First-principles data

crystal; symmetry; system; functional; remark; HSE06 limiting injection barrier from Si [eV]; HSE06 valence band offset Ev(Si) − Ev(material) for the most stable surface [eV]; HSE06 conduction band offset at the most stable surface relative to Si [eV]
monoclinic NbInO₄ (010); -; -; band alignment (HSE06, as a correction to r²SCAN+rVV10); -; 1.24; 2.47; 1.24
LaPrCr₂O₆ (lanthanum praseodymium chromium oxide); Pmc2₁; (010) slab; band alignment (HSE06, as a correction to r²SCAN+rVV10); 4f levels left out; 0.71; 0.71; 2.58
ZnZrNb₂O₈ (zinc zirconium niobium oxide); P2; (101) slab; band alignment (HSE06, as a correction to r²SCAN+rVV10); a learned potential puts a cut that couldn't be used 0.21 J/m² lower; 0.70; 3.01; 0.70
Ho₃CrO₆ (holmium chromium oxide); R3̄; (213̄4) slab; band alignment (HSE06, as a correction to r²SCAN+rVV10); 4f levels left out; -0.06; -0.06; 3.79